Simulation summary

rutile titanium(IV) oxide (space group P42/mnm, No. 136), missing O atom (v_O), charge +1, spin 1/2, about Cs symmetry, nucleus: Ti with 6 O at 1.91 to 1.99 Å, 3.51 Å from the atom with the most spin
functional: DFT-HSE06
remark: hardly checked against measurements for such a metal; the defect's images may have set the spin's place; much of the isotropic part may be the PAW potential's error; its structure isn't quite that of the measured centre; the orbital term is left out, and may be large
⁴⁷Ti principal hyperfine coupling constant (smallest in magnitude): -2.58 MHz
principal titanium-47 hyperfine parameter of intermediate magnitude: -2.93 MHz
principal titanium-47 hyperfine parameter of greatest magnitude: -4.21 MHz
core-polarization contribution to the ⁴⁷Ti isotropic hyperfine coupling: 1.29 MHz